Simulation summary

barium palladium copper silicide (BaPdCuSi) (No. 160); PET-MAD-S 1.6 (machine-learned potential); lowest optical phonon at the zone centre (negative if imaginary): 60.90 cm⁻¹
intermetallic Pd₃AgCu₂ (No. 123); GGA-PBEsol (remark: without LO-TO splitting); top optical phonon: 225 cm-1
calcium palladium fluoride (CaPdF₆) (No. 225), +1% (111) biaxial strain; r²SCAN (remark: without LO-TO splitting); top optical phonon: 631 cm-1
Hg₃S₂Se (No. 115); GGA-PBEsol; lowest optical phonon at the zone centre (negative if imaginary): 16.45 cm⁻¹; mean lattice thermal conductivity at 300 K: 0.826 W/(m K); lattice thermal conductivity across the c axis at 300 K: 0.865 W/(m K); lattice thermal conductivity along the c axis at 300 K: 0.750 W/(m K); mean lattice thermal conductivity at 300 K with a single isotope of each element: 0.828 W/(m K)
lutetium copper oxide (LuCuO₂) (No. 166), +2% (101̄0) biaxial strain; BLYP; volume: 16 Å³/atom
gallium fluoride (GaF) (No. 74); PET-OMAD-S+D3(BJ) (machine-learned potential); volume: 17 Å³/atom
strontium calcium cadmium selenide (SrCaCd₄Se₆) (No. 5); GGA-PBEsol (remark: doubtful); hole mass (harmonic mean over directions): 0.430 m_e
InB₃N₄ (No. 8); HISS; calculated smallest direct gap: 2.949 eV
Ga₄BSb₅ (No. 119); PET-OMat-S+D3(BJ) (machine-learned potential); lowest optical phonon at the zone centre (negative if imaginary): 41.19 cm⁻¹
intermetallic Zr₆AgIn (No. 200); GGA-PBEsol; energy of formation: -0.2 eV/atom
Sr2NiCuSb2 (P-6m2), +1.2% biaxial strain in the (0001) plane; HSE; density of states within about 0.2 eV of the Fermi level: 0.252 states/eV per atom; energy relative to the unstrained cell: 3.505 meV/atom; mean in-plane stress, positive in tension: 1.760 GPa
Al2C (P63/mmc); PET-MAD-S 1.6 (machine-learned potential); lowest optical phonon at the zone centre (negative if imaginary): 90.17 cm⁻¹
intermetallic Fe₂InPb (No. 44); optB88-vdW; net moment: 1.0 μB/atom
intermetallic Ta₂Nb₂NiPd (No. 99); HSE (remark: doubtful: the k-mesh, or the interpolation on it, may be too coarse); highest zone-centre vibration of the computed cell: 257.4 cm⁻¹
MgGeP₂O₈ (No. 12); WC; calculated smallest direct gap: 3.802 eV
hafnium manganese phosphide (Hf₃MnP₄) (No. 156); GGA-PBEsol; density of states within about 0.2 eV of the Fermi level: 0.414 states/eV per atom; shear modulus (Hill average): 89.01 GPa; Young's modulus (Hill average): 226.7 GPa; elastic constant C11: 252.0 GPa; elastic constant C12: 131.4 GPa; elastic constant C13: 115.8 GPa
Al₂CTe (No. 115); PBEsol+D3(BJ); density of states within about 0.4 eV of the Fermi level: 0.195 states/eV per atom
intermetallic MoCu₂ (No. 227); EAM (force field); volume: 13 Å³/atom
BN (No. 42); HSE06+BSE; binding energy of the lowest direct exciton: 0.722 eV; energy of the lowest bright exciton: 5.069 eV; refractive index at 589 nm with excitons: 2.204; vs lab value: BN (hexagonal, P63/mmc): exciton binding energy = 150 meV (approximate); BN (phase not stated): refractive index = 2.1
PdPtNi2GeSi (P4mm); GGA-PBEsol; density of states within about 0.4 eV of the Fermi level: 0.215 states/eV per atom; highest zone-centre vibration of the computed cell: 416.6 cm⁻¹; energy of mixing from Pt2Ni2GeSi and Pd2Ni2GeSi in the P4mm structure: -11.70 meV/atom
Zn₂Ge₂P₃Sb (No. 5), uniaxial strain ∥ [010]: -2.4%; DD-r2SCANH; calculated band gap: 1.3 eV
cesium sodium mercury sulfide (CsNaHgS₂) (No. 119); LDA+U (remark: doubtful); mean electronic relative permittivity: 6.141; long-wavelength refractive index (mean over directions): 2.478
intermetallic BaCu₂Ni (No. 160); PET-OMat-S (machine-learned potential); bulk modulus: 54 GPa
Au₂KCs₃AsP (No. 6); GGA-PBEsol (remark: without LO-TO splitting); top optical phonon: 296 cm-1
Li2NbBiO6 (R-3); optPBE-vdW; calculated smallest direct gap: 1.442 eV
ordered Mg₀.₇₅Hg₀.₂₅O (No. 187); SevenNet-0 (machine-learned potential); energy of formation: -2.0 eV/atom
AlInLi₂Se₂S₂ (No. 5); r2SCAN0; calculated smallest direct gap: 4.031 eV
TiW₂SiC₄ (No. 156); GGA-PBEsol (remark: without LO-TO splitting); top optical phonon: 745 cm-1
HgCuAgSiSe₄ (No. 82); PET-OMAD-S (machine-learned potential); bulk modulus: 61 GPa
barium strontium hafnium oxide (BaSrHf₃O₈) (No. 8); vdW-DF-cx (remark: doubtful); hole mass (harmonic mean over directions): 3.395 m_e
Ga₃AgAs₂Se₂ (No. 115); r2SCAN+D3(BJ)-ATM; mean electron mass: 0.06 m_e
sodium hafnium nitride (NaHf₂N₃) (No. 164); M06; calculated band gap: 3.8 eV